Calculated properties

A thin (0001)-oriented layer of silicon(IV) oxide (SiO2) (~7 Å thick) was studied in PBE0@PBE, where its calculated energy band gap equals 6.2 eV.
Within PET-OMat-S (machine-learned potential), the (001) face of B1 silver monochloride (film 11.2 angstroms in thickness) is found to have an E_surf of 0.1 J/m2.
Within MACE-MPA-0 (machine-learned potential), MgCdZnO3 (space group P3m1) is found to have an incompressibility of 103 GPa.
Within DFT (PBEsol), the (110) face of thorite (thorium(IV) silicate) (film 5.0 angstroms in thickness) is found to have an ionization energy of 6.9 eV.
Within DFT (PBEsol), a neutral platinum self-interstitial in fcc platinum (27-atom simulation cell, with respect to the elemental phases) (remark: doubtful: it includes the strain energy of another functional's geometry) is found to have a formation enthalpy of 7.5 eV.
Cd3Ga2GeO8 (space group Cm) was studied in DFT (LDA), where its E_f equals -1.7 eV per atom.
ZrSnSi2O8 (space group Immm) was studied in DFT (PBE), where its E_f equals -2.4 eV per atom.
Substitutional mercury on the indium site in InGa3Al2N6 (space group P-4m2) (substituted fraction x = 1/4) was studied in hybrid DFT (HSE06), where its calculated HOMO-LUMO gap equals 0.000 eV and its maximum site-projected spin moment equals 0.212 μ_B.